DFT results

r2SCAN predicts that the (Sc_Zn–V_Zn) defect complex in B4 zinc monoxide (ground-state configuration along the migration path) (remark: a rival form or path lies close; not checked against measurements) has a relaxation volume (charge -1, Fermi level at the valence band top) of -0.1 Å³ and a relaxation volume (charge -1, Fermi level at the conduction band bottom) of -1.7 Å³. HSE06 predicts that the (F_O–Zr_Hf) defect complex in ferroelectric orthorhombic hafnium(IV) oxide (ground-state structure at each charge state q) (remark: not checked against measurements) has a relaxation volume (charge +1, Fermi level at the valence band top) of 1.1 Å³, a relaxation volume (charge +1, Fermi level at the conduction band bottom) of 2.5 Å³, a slope of the formation energy with tensile biaxial strain in the (001) plane (charge +1, Fermi level at the valence band top) of -20 meV/% and a slope of the formation energy with tensile strain under uniaxial stress along [100] (charge +1, Fermi level at the valence band top) of -26 meV/%. HSE06 gives O on C's site next to Si on C's site in 4H-SiC (P63mc) (in its lowest form at each charge) (remark: not checked against measurements) a relaxation volume (charge 0) of 16.8 Å³, a slope of the formation energy with tensile biaxial strain in the (001) plane (charge 0) of -388 meV/%, a slope of the formation energy with tensile strain under uniaxial stress along [100] (charge 0, minimum over orientations) of -241 meV/% and a slope of the formation energy with tensile strain under uniaxial stress along [100] (charge 0, maximum over orientations) of 9 meV/%. PBEsol predicts that the (Sc_Y–V_Y) defect complex in cubic yttrium sesquioxide (Ia-3) (ground-state configuration along the migration path) (remark: a rival form or path lies close; not checked against measurements) has a relaxation volume (charge -3, Fermi level at the valence band top) of 5.5 Å³ and a relaxation volume (charge -3, Fermi level at the conduction band bottom) of -6.7 Å³. HSE06 gives Sn_i in rutile germanium(IV) oxide (P42/mnm) (ground-state configuration along the migration path) (remark: not checked against measurements) a relaxation volume (charge +4, Fermi level at the valence band top) of 31.3 Å³ and a relaxation volume (charge +4, Fermi level at the conduction band bottom) of 65.1 Å³. HSE06 gives the (Be_In–Si_In) defect complex in cubic indium monophosphide (F-43m) (ground-state structure at each charge state q) a relaxation volume (charge 0) of -41.7 Å³, a slope of the formation energy with tensile biaxial strain in the (001) plane (charge 0, minimum over orientations) of 165 meV/%, a slope of the formation energy with tensile biaxial strain in the (001) plane (charge 0, maximum over orientations) of 174 meV/%, a slope of the formation energy with tensile strain under uniaxial stress along [110] (charge 0, minimum over orientations) of 80 meV/% and a slope of the formation energy with tensile strain under uniaxial stress along [110] (charge 0, maximum over orientations) of 86 meV/%. PBEsol predicts that As_i in zircon (ZrSiO4) (ground-state configuration along the migration path) (remark: a rival form or path lies close; not checked against measurements) has a relaxation volume (charge +3, Fermi level at the valence band top) of 16.9 Å³ and a relaxation volume (charge +3, Fermi level at the conduction band bottom) of 29.4 Å³. DD-r²SCAN gives the (F_O–F_O) defect complex in theta-aluminum(III) oxide (ground-state structure at each charge state q) (remark: the pair may not be bound; not checked against measurements) a relaxation volume (charge +2, Fermi level at the valence band top) of 3.3 Å³, a relaxation volume (charge +2, Fermi level at the conduction band bottom) of 17.8 Å³, a slope of the formation energy with tensile biaxial strain in the (001) plane (charge +2, Fermi level at the valence band top) of -72 meV/% and a slope of the formation energy with tensile strain under uniaxial stress along [100] (charge +2, Fermi level at the valence band top) of 14 meV/%. r2SCAN predicts that S_i in TaC (tantalum(IV) carbide) (Fm-3m) (most stable site, S takes a site of C and pushes that atom out, S next to 1 C and 6 Ta, host C displaced off the lattice sites) (remark: rough, from a coarse k-mesh) has a relaxation volume of 20.7 Å³. HSE06 predicts that vanadium at an interstitial site in cubic diindium trioxide (ground-state configuration along the migration path) (remark: not checked against measurements) has a relaxation volume (charge +3, Fermi level at the valence band top) of 11.3 Å³ and a relaxation volume (charge +3, Fermi level at the conduction band bottom) of 29.1 Å³. HSE06 gives Cd on Ga's site next to a vacancy of Ga in zinc-blende GaP (F-43m) (in its lowest form at each charge) (remark: the pair may not be bound; not checked against measurements) a relaxation volume (charge -3, Fermi level at the valence band top) of -4.0 Å³, a relaxation volume (charge -3, Fermi level at the conduction band bottom) of 5.7 Å³, a slope of the formation energy with tensile biaxial strain in the (001) plane (charge -3, Fermi level at the valence band top, minimum over orientations) of -3 meV/%, a slope of the formation energy with tensile biaxial strain in the (001) plane (charge -3, Fermi level at the valence band top, maximum over orientations) of 81 meV/%, a slope of the formation energy with tensile strain under uniaxial stress along [110] (charge -3, Fermi level at the valence band top, minimum over orientations) of -12 meV/% and a slope of the formation energy with tensile strain under uniaxial stress along [110] (charge -3, Fermi level at the valence band top, maximum over orientations) of 91 meV/%. HSE06 predicts that the (Ga_Mg–V_O) defect complex in MgO (magnesium monoxide) (Fm-3m) (ground-state structure at each charge state q) (remark: not checked against measurements) has a relaxation volume (charge +1, Fermi level at the valence band top) of 1.2 Å³, a relaxation volume (charge +1, Fermi level at the conduction band bottom) of 11.5 Å³, a slope of the formation energy with tensile biaxial strain in the (001) plane (charge +1, Fermi level at the valence band top, minimum over orientations) of -55 meV/%, a slope of the formation energy with tensile biaxial strain in the (001) plane (charge +1, Fermi level at the valence band top, maximum over orientations) of 2 meV/%, a slope of the formation energy with tensile strain under uniaxial stress along [110] (charge +1, Fermi level at the valence band top, minimum over orientations) of -26 meV/% and a slope of the formation energy with tensile strain under uniaxial stress along [110] (charge +1, Fermi level at the valence band top, maximum over orientations) of 1 meV/%. r2SCAN predicts that S trapped at a vacancy of Si in MoSi2 (moly disilicide) (I4/mmm) (sulfur with 5 Mo and 9 Si in its coordination shell) (remark: rough, from a coarse k-mesh) has a relaxation volume of 0.3 Å³. HSE06 predicts that the (Ca_Al–O_N) defect complex in wurtzite aluminium nitride (ground-state structure at each charge state q) (remark: not checked against measurements) has a relaxation volume (charge +1, Fermi level at the valence band top) of 10.4 Å³, a relaxation volume (charge +1, Fermi level at the conduction band bottom) of 17.4 Å³, a slope of the formation energy with tensile biaxial strain in the (001) plane (charge +1, Fermi level at the valence band top) of -151 meV/%, a slope of the formation energy with tensile strain under uniaxial stress along [100] (charge +1, Fermi level at the valence band top, minimum over orientations) of -66 meV/% and a slope of the formation energy with tensile strain under uniaxial stress along [100] (charge +1, Fermi level at the valence band top, maximum over orientations) of -31 meV/%. HSE06 predicts that As_i in rhombohedral perovskite lanthanum aluminium oxide (ground-state configuration along the migration path) (remark: rough, as the host's stress is far from linear; not checked against measurements) has a relaxation volume (charge +3, Fermi level at the valence band top) of 25.9 Å³ and a relaxation volume (charge +3, Fermi level at the conduction band bottom) of 21.5 Å³. r2SCAN predicts that Br trapped at a vacancy of Ti in TiSi2 (titanium disilicide) (Cmcm) (Br adjacent to 8 Si) (remark: rough, from a coarse k-mesh) has a relaxation volume of 18.6 Å³. DD-r²SCAN predicts that the (Zn_Cu–V_O) defect complex in cuprite red copper oxide (ground-state structure at each charge state q) (remark: not checked against measurements) has a relaxation volume (charge 0) of -15.1 Å³. r2SCAN predicts that the (Al_Ge–Sb_Ge) defect complex in diamond-cubic germanium (ground-state structure at each charge state q) has a relaxation volume (charge 0) of 13.7 Å³, a slope of the formation energy with tensile biaxial strain in the (001) plane (charge 0) of -80 meV/%, a slope of the formation energy with tensile strain under uniaxial stress along [110] (charge 0, minimum over orientations) of -41 meV/% and a slope of the formation energy with tensile strain under uniaxial stress along [110] (charge 0, maximum over orientations) of -37 meV/%. r2SCAN gives Tc_Sn in tetragonal rutile tin(IV) oxide (ground-state structure at each charge state q) (remark: not checked against measurements) a relaxation volume (charge +1, Fermi level at the valence band top) of -4.7 Å³ and a relaxation volume (charge +1, Fermi level at the conduction band bottom) of 3.9 Å³. r2SCAN predicts that the (V_Ga–H_i) defect complex in zinc-blende gallium monoarsenide (F-43m) (ground-state structure at each charge state q) (remark: the spin is unsure) has a relaxation volume (charge 0) of -6.1 Å³, a slope of the formation energy with tensile biaxial strain in the (001) plane (charge 0) of 32 meV/%, a slope of the formation energy with tensile strain under uniaxial stress along [110] (charge 0, minimum over orientations) of -1 meV/% and a slope of the formation energy with tensile strain under uniaxial stress along [110] (charge 0, maximum over orientations) of 32 meV/%. r2SCAN gives interstitial I in IrO2 (P42/mnm) (most stable site, I next to 3 O and 1 Ir, host Ir displaced off the lattice sites) (remark: rough, from a coarse k-mesh) a relaxation volume of 25.0 Å³. DD-r²SCAN gives the (N_O–S_O) defect complex in quartz (silicon(IV) oxide) (P3221) (ground-state structure at each charge state q) (remark: not checked against measurements) a relaxation volume (charge -1, Fermi level at the valence band top) of 25.7 Å³, a relaxation volume (charge -1, Fermi level at the conduction band bottom) of 5.0 Å³, a slope of the formation energy with tensile biaxial strain in the (001) plane (charge -1, Fermi level at the valence band top) of -119 meV/%, a slope of the formation energy with tensile strain under uniaxial stress along [100] (charge -1, Fermi level at the valence band top, minimum over orientations) of -77 meV/% and a slope of the formation energy with tensile strain under uniaxial stress along [100] (charge -1, Fermi level at the valence band top, maximum over orientations) of -29 meV/%. HSE06 predicts that the (Al_Si–Al_Si) defect complex in sinoite (disilicon dinitride oxide) (ground-state structure at each charge state q) (remark: not checked against measurements) has a relaxation volume (charge 0) of 13.1 Å³.